Computed values

| Formula | Space group | Functional | Remark | Result |
|---|---|---|---|---|
| rhombohedral GaAl₄Sb₅(101̄1) surface | R3m | r2SCAN+rVV10 | may be polar | γ_surf 0.9 J m-2 |
| Cu2GaAlO4 | P2/m | r2SCAN | - | ρ_calc 5.75 g/cm³; decomposition energy (negative if stable) 8 meV/atom; crystal binding energy relative to isolated atoms 5.09 eV atom⁻¹ |
| La2ZrO5 | Pnma | r2SCAN | - | crystal elongation from the Wulff construction 1.04; equilibrium morphology flatness 1.11; fractional area of the dominant set of symmetry-equivalent faces on the Wulff polyhedron 46 %; mean specific surface energy of the Wulff polyhedron 0.95 J m-2; E_f of a 5 nm nanoparticle -3.618 eV atom⁻¹; sphericity of the equilibrium crystal shape 0.886 |
| monoclinic Gd₃BiO₃(201̄) surface | C2/m | r2SCAN+rVV10 | - | γ_surf 1.1 J m-2 |